1. BaV3B4O12 (space group P1): r2SCAN+U closest B–O contact distance 1.33 Å, closest V–O contact distance 1.82 Å, closest Ba–O contact distance 2.57 Å
2. Ca3Ce2ThAs6 (space group C2/m): r2SCAN+rVV10 closest Ce–As contact distance 2.92 Å, closest Th–As contact distance 2.96 Å, closest Ca–As contact distance 3.01 Å